DFT results

r²SCAN+rVV10 with HSE06 band edges run on AsSiTe3 [R-3, rhombohedral], fluorine replacing tellurium (F_Te), in the growth limit that most favours this defect (remark: further charges may be stable) finished: formation energy with the Fermi level at midgap = 1.28 eV
r²SCAN with HSE06 band edges run on Bi4F13K [I-4, tetragonal], missing fluorine atom (v_F), 2c position, (x, y, z) = (0, 0.5, 0.25), growth chemical potentials minimizing the defect's E_form (remark: further charges may be stable) finished: formation energy with the Fermi level at midgap = -0.19 eV
r²SCAN with HSE06 band edges run on HgRh2Se4 [Fd-3m, cubic], mercury on the selenium site (Hg_Se), in the growth limit that most favours this defect (remark: further charges may be stable) finished: formation energy with the Fermi level at midgap = 0.95 eV
r²SCAN with HSE06 band edges run on CSi [P63mc, hexagonal], phosphorus replacing carbon (P_C), 2a site, fractional coordinates 0, 0, 0.3, growth limit where the defect forms most readily (remark: further charges may be stable) finished: formation energy with the Fermi level at midgap = 1.37 eV